Q: What does RPBE//rev-vdW-DF2 give for SiH3N(CH3)2 adsorbed on Si-terminated PtSi(011) (axes b < a < c) (remark: the same calculation in rev-vdW-DF2 missed its lab check)?
A: The adsorption energy E_ads (negative = bound) is -0.31 eV and the formation energy referenced to gas-phase CH4, NH3, SiH4 and H2 is 1.82 eV.

Task: estimate the LAK on r2SCAN geometries result for a Zn atom (bonded to 4 O; 3.46 Å from the defect) at an O vacancy holding two H (charge 0; as two H on metals; the missing O was bonded to 1 In and 3 Zn; nearest metals Zn at 1.9 Å, Zn at 2.1 Å, In at 2.1 Å, Zn at 2.8 Å and Zn at 3.3 Å) in amorphous indium gallium zinc oxide with an atomic ratio of In:Ga:Zn = 3:1:1 (remark: such values missed their lab check; a learned potential made the glass).
Answer: ⁶⁷Zn quadrupolar coupling constant C_Q 46.7 MHz

Q: What does r2SCAN+rVV10 give for the band of the antisymmetric Si-O stretch of O bonded to two Si (one mode per cell) at the reacting site after the step O-H* + Si(nPr)Cl3 → O-Si(nPr)Cl2* + HCl on α-cristobalite SiO2(101) with 4.9 single silanols per nm² (1.6 nm² cell) (remark: not checked against measurements; the product may have lower forms)?
A: The surface-normal component of the infrared intensity per cell is 310 km/mol.

Q: What does one-shot HSE06 on r2SCAN+rVV10 orbitals and geometries give for the 5-cation-layer free-standing (111) slab of cubic P-43m ZrO2 (4 H2O adsorbed on each surface per 45 Å² cell) (remark: not checked against measurements; the film left that phase as it relaxed, and what it became depends on the search)?
A: The surface excess energy per unit area relative to the parent crystal and gaseous H2O at 0 K, averaged over both sides is -0.299 J/m² and the formation energy relative to monoclinic P21/c bulk and gas-phase H2O at 0 K is 42.3 meV per cation.

Q: What does r2SCAN meta-GGA give for a Ga atom (neighbours O at 1.94, 1.95, 1.95 and 2.05 Å; H at 1.62 Å; nearest metal Ga at 2.93 Å; 1.62 Å from the defect) at an O vacancy holding one H (charge -1; as H on metal; the missing O was bonded to 3 Ga; nearest metals Ga at 1.6 Å, Ga at 1.9 Å, Ga at 2.4 Å, Ga at 3.2 Å and Ga at 3.5 Å) in amorphous Ga2O3 (a-Ga2O3) (remark: such values missed their lab check; a learned potential made the glass; metals trap two of the electrons, and in HSE06 such forms are almost never as stable as charge +1)?
A: The C_Q (e²qQ/h) of ⁷¹Ga is 16.8 MHz and the ηQ is 0.61.

Q: What does DD-PBE0 on r2SCAN geometries give for an interstitial Al solute atom in hydrogenated amorphous silicon carbonitride SiCN:H (21% H) (cell average, taking the minimum-energy configuration from each cell) (remark: not checked against measurements; the glass is a bond-switching model; the guest binds to a flaw of the glass in some cells)?
A: The transition level ε(+3/+1) measured from the VBM is 0.86 eV.

Task: estimate the LAK result for an nitrogen vacancy in a stack of a-HfO2 between two TiN(001) electrodes (N = 8.6×10¹³ cm⁻², inside the electrode at 4.2 Å from interface 1, first shell of 6 Ti) (remark: one site in one model; only its sign was checked against measurements).
Answer: change in n-type Schottky barrier height, ΔSBH_n (positive with rising EWF) 0.01 eV

Task: estimate the PBEsol on HSE06 geometries result for interstitial Ru in monoclinic HfO2 (space group P21/c) (charge +2, spin 1, about Ci symmetry, nucleus: O with 1 Ru at 2.00 Å and 3 Hf at 2.12 to 2.22 Å, 2.0 Å from the atom with the most spin, mean of 2 alike) (remark: the ground state is unsure).
Answer: ¹⁷O isotropic hyperfine coupling constant -1.72 MHz, ¹⁷O dipolar hyperfine coupling T (A∥ = a_iso + 2T) -2.90 MHz, eQV_zz/h at the ¹⁷O nucleus -3.19 MHz and Voronoi spin population of the atom 0.063 electrons

Q: What does HSE06 at r2SCAN's lattice give for P incorporated on the Si sublattice neighboring a C self-interstitial in 4H-silicon carbide (space group No. 186) (4H polytype, charge 0, Cs symmetry, local vibrational mode: the highest of 4, mainly a stretch of C-C)?
A: The harmonic wavenumber is 1495 cm^-1.

Q: What does r2SCAN meta-GGA give for N on O's site in amorphous InGaZnO4 (at an O site originally bonded to Zn at 1.91 Å, In at 2.09 Å, In at 2.18 Å, In at 2.27 Å) (remark: a learned potential made the glass; not checked against measurements, and a related check on crystals missed; a single hole may be bound too weakly; one site in one model; the holes would rather be in the valence band)?
A: The transition level ε(+1/0) measured down from the CBM is 1.71 eV and the transition level ε(+1/0) measured from the VBM is -0.17 eV.

Q: What does r2SCAN meta-GGA give for InGaZnO4 (R3m) with Ta on 11.1% of the In sites (1.4×10²¹ cm⁻³) (crystal with Ga and Zn in separate layers, periodic array of neutral dopants, at the undoped r2SCAN lattice, no spin-orbit coupling) (remark: not checked against measurements; its carriers are neither clearly free nor bound)?
A: The electron–dopant scattering potential (rms matrix element × cell volume) for states 0.73 Å⁻¹ apart and 1.51 eV from the band edge is 29 eV Å³.

Q: What does transition-state theory on HSE06-D3(BJ)//r2SCAN+rVV10 give for the reaction SiH2Cl2(g) → SiHCl2* + H* (dissociative adsorption; SiHCl2 goes to the Ge atom and H to the Si atom) at neighbouring atoms of two dimers in one row (bare Si and bare Ge) on clean Si(001)-(2×1) (2.36 nm² slab cell) (remark: r2SCAN+rVV10 missed its lab check on barriers; the path was followed in a higher electronic state)?
A: The base-10 logarithm of the rate constant (s⁻¹) at 800 °C, with the adsorbed state as the initial state is 9.8 and the base-10 logarithm of the rate constant (s⁻¹) at 1000 °C, with the adsorbed state as the initial state is 10.1.

Q: What does PBEsol ΔSCF on HSE06 geometries give for an added P atom (bonded to 1 O at 1.63 Å and 2 Ge at 2.36 Å; 0.3 Å into the Si0.75Ge0.25 from the Si0.75Ge0.25/SiO2 interface at the channel's lower face) at a Si dangling bond (backed by two Ge and one O) with P in place of the Si (charge 0; 0.3 Å into the Si0.75Ge0.25 from the Si0.75Ge0.25/SiO2 interface at the channel's lower face) in a stack of HfO2/SiO2/Si0.75Ge0.25(001) (channel strained to Si) (remark: atoms' shifts narrowly missed their lab check; one small model of the interface; the alloy is an ordered stand-in)?
A: The P 2p3/2 XPS binding energy from the valence-band edge of Si0.75Ge0.25, calibrated with one measured peak is 130.12 eV.

Q: What does r2SCAN ΔSCF on r2SCAN+rVV10 geometries give for a Cl atom (in Cl2Si; bonded to Si, and to Ru of the surface) of reacted SiH2Cl2 (split into Cl2Si (on Ru) and 2 × H (on Ru)) on pristine ruthenium (0001) substrate (surface coverage 0.99 nm⁻²) (remark: its lab check passed, but had no case like this; other products may be lower)?
A: The EB(Cl 2p3/2) (EF = 0, calibrated to one experimental line) is 198.86 eV.

Task: estimate the ωB97M-V//ωB97X-D3(BJ) result for dissociative electron capture by gaseous GaCl3(AsH3) to give GaCl2(AsH3)⁻ and atomic chlorine (remark: not checked against measurements).
Answer: 0 K thermochemical threshold energy 1.34 eV

Task: estimate the CCSD(T)//ωB97X-D3(BJ) result for the gas-phase dissociative electron attachment e⁻ + HCOOMe → CH2OCHO + H⁻ (parent molecule: methyl formate) (remark: not checked against measurements).
Answer: 0 K thermochemical threshold energy 3.51 eV

Task: estimate the CCSD(T)//ωB97X-D3(BJ) result for the ionizing electron collision that splits a free CrH molecule to give H + Cr⁺ + 2e (remark: not checked against measurements).
Answer: 0 K thermochemical threshold energy 9.00 eV

Task: estimate the r2SCAN meta-GGA result for O vacancy in amorphous In–Zn–O with a cation ratio In:Zn of 1:5 (sample #6 (150 atoms), Fermi level at the CBM, relative to ½O2) (remark: a learned potential made the glass; not checked against measurements).
Answer: ΔEf(min) + ΔEm(long-range) for charge state +2 2.73 eV

Q: What does r2SCAN meta-GGA give for the Σ9(221)[1-10] STGB in CsCl-type RuAl with P substituted for Al (number of solute atoms per unit GB area = 1.25 nm⁻²)?
A: The min. P-Ru interatomic distance, d_min is 2.22 angstrom, the Bader partial charge on the P solute is -0.44 e and the Δδn (normal expansion, relative to clean GB) is -0.01 angstrom.

Task: estimate the PBE0-D3(BJ) result for gaseous Hf(NMe2)2(OH)2.
Answer: d(Hf-N), centre to ligand 2.031 angstrom, d(Hf-O), centre to ligand 1.936 angstrom, IAO atomic charge at the Hf centre 1.53 e and q(Hf) of the central atom from Bader analysis 2.58 e

Q: What does HSE06 hybrid DFT give for self-trapped holes (a peroxide at charge +2) in amorphous In-Ga-Zn oxide (In:Ga:Zn = 10:1:1) (on atoms within a few Å of an O site at the top of the valence band, originally bonded to In at 2.04 Å, In at 2.06 Å, In at 2.11 Å, Fermi level at the conduction band minimum, against the perfect film) (remark: a learned potential made the glass; not checked against measurements, and a related check on crystals missed; one site in one model)?
A: The defect formation energy, q = +2 is 2.11 eV.

Task: estimate the r2SCAN meta-GGA result for an O vacancy with added 2 F near the interface of amorphous HfO2 on amorphous InGa3Zn2O8 (2.5 Å into the amorphous InGa3Zn2O8 from interface 1) (remark: one site in one model; shallow levels aren't counted).
Answer: charge state stable throughout the band gap of amorphous InGa3Zn2O8 0.00 e

Task: estimate the LAK on r2SCAN geometries result for a Ga atom (bonded to 5 O; 3.77 Å from the defect) at an O vacancy (charge 0; the missing O was bonded to 1 In, 2 Ga and 1 Zn; nearest metals Ga at 1.6 Å, In at 1.7 Å, Ga at 2.5 Å, Zn at 2.6 Å and In at 3.8 Å) in amorphous In-Ga-Zn oxide (In:Ga:Zn = 1:2:1) (remark: such values missed their lab check; a learned potential made the glass).
Answer: C_Q (e²qQ/h) of ⁷¹Ga -13.9 MHz

Q: What does PBEsol ΔSCF on r2SCAN+rVV10 geometries give for a Ga atom (bonded to 3 C, and to Ni and 2 Al of the surface) of intact adsorbed GaEt3 on clean (110) surface of NiAl (surface coverage 1.08 nm⁻²) (remark: its lab check passed, but had no case like this; its calibration, in a metal, may not carry over; at best metastable, as a reacted form is lower)?
A: The EB(Ga 2p3/2) (EF = 0, calibrated to one experimental line) is 1115.95 eV.

Q: What does optB88-vdW//r2SCAN+rVV10 give for the reaction ZnEt2 → ZnEt* + Et* (ZnEt2 = diethylzinc) at a full inhibitor layer of (dimethylamino)trimethylsilane (bound by SiMe3(NMe2) → SiC5H14N* + ½ H2; 2.0 per nm²), less one molecule per cell, on clean (110) surface of molybdenum (lateral cell area: 1.54 nm²) (remark: not checked against measurements)?
A: The energy change of reaction from isolated reactants to adsorbed products is -2.58 eV.

Task: estimate the BEEF-vdW + harmonic transition-state theory on rescaled rev-vdW-DF2 geometries and vibrations result for H diffusion toward the bulk at the Cu(111) surface (the most weakly bound atom of an adsorbed layer of 9.9 H atoms/nm² (5 per cell), with the others left on the surface, from its most stable site on the surface to that up to 2.15 Å deep, no tunneling) (remark: not checked against measurements; the saddle leads to a state with another adatom moved).
Answer: log₁₀ rate constant (s⁻¹) at 200 °C 4.9, log₁₀ rate constant (s⁻¹) at 300 °C 6.3 and log₁₀ rate constant (s⁻¹) at 400 °C 7.3

Q: What does r2SCAN+rVV10 give for tetragonal (P42/nmc) ZrO2 with Sc on 6.25% of the cation sites and compensating vacancies on 1.56% of the O sites (clamped to the polar phase's (111) plane at -2% biaxial strain, in its own lowest orientation, one quasi-random Zr30Sc2O63 cell) (remark: not checked against measurements)?
A: The minimum pseudocubic lattice parameter is 5.068 angstrom, the bpc (apc ≤ bpc ≤ cpc) is 5.073 angstrom and the longest edge of the pseudocubic cell is 5.181 angstrom.

Task: estimate the detailed balance with unit sticking on rev-vdW-DF2 result for HCN adsorbed on Si-terminated tetragonal WSi2(112) (remark: this method missed its lab check on binding energies; the surface itself rearranges).
Answer: log10(k_des/s⁻¹) at 200 °C 1.1, log10(k_des/s⁻¹) at 300 °C 3.9 and log10(k_des/s⁻¹) at 400 °C 5.9

Task: estimate the rev-vdW-DF2 result for CH3CH2C(a) → CH3CHC(a) + H(a) on the Al-terminated (001) face of θ-CuAl2 (remark: this method missed its lab check; the surface itself rearranges).
Answer: forward activation barrier from the adsorbed reactant 1.15 eV

Task: estimate the r2SCAN meta-GGA result for a Ga atom (bonded to 4 O; 3.38 Å from the defect) at an O vacancy holding two H (charge +2; as one H on metal and a hydroxyl; the missing O was bonded to 1 In and 2 Ga; nearest metals Ga at 1.7 Å, Ga at 2.2 Å, In at 2.4 Å, In at 3.2 Å and Ga at 3.4 Å) in amorphous In-Ga oxide (In:Ga = 3:1) (remark: not checked against measurements; a learned potential made the glass; includes a lasting rearrangement of the glass; without the cell's charged background, about 0.2 eV higher per unit of positive charge; with the core hole its sign may differ).
Answer: Ga 1s XPS binding energy shift (initial-state approximation) referenced to the mean of all Ga sites in the defect-free film -0.11 eV and initial-state Ga 1s core-level binding energy shift relative to the same atom in the defect-free structure 0.10 eV

Q: What does HSE06-D3(BJ)//r2SCAN+rVV10 give for the reaction N-H* + GaMe3 → N-GaMe2* + CH4 (first ligand exchange) on Si(100)-2×1 surface with one NH2 and one H per dimer and all NH2 groups aligned on one side of the row (periodic cell with a 1.18 nm² cross section) (remark: r2SCAN+rVV10 missed its lab check on barriers)?
A: The Ea (from the adsorbed state) is 1.35 eV, the transition state energy ETS referenced to the non-interacting reactants is 0.31 eV, the backward activation energy from the adsorbed product complex is 1.95 eV and the effective barrier with desorption included (largest climb from any state to a later one along the reaction path) is 1.35 eV.

Task: estimate the r2SCAN molecular dynamics result for a recoiling C atom in carbon (space group No. 227) (primary knock-on atom with 4 bonds to C, given 42.8 eV of kinetic energy along [-1 -0.32 -0.49], 54° from head-on with a bonded neighbor, aimed 0.4 Å wide of the C atom 2.9 Å ahead, one 184-atom simulation at 0 K).
Answer: PKA displacement at t = 2.15 fs 0.55 angstrom, PKA displacement at t = 3.47 fs 0.86 angstrom, PKA displacement at t = 4.88 fs 1.17 angstrom, PKA displacement at t = 7.48 fs 1.68 angstrom, PKA displacement at t = 11.21 fs 2.19 angstrom and PKA displacement at t = 15.86 fs 2.43 angstrom